r²SCAN+rVV10 run on BaIn2P2 in P21/m, #11, at a temperature of 600 K finished: third-order force as a percentage of the second-order force for classical thermal displacements = 27, four-phonon scattering as a percentage of all scattering of heat-carrying phonons = 14, tunnelling contribution as a percentage of thermal conductivity = 11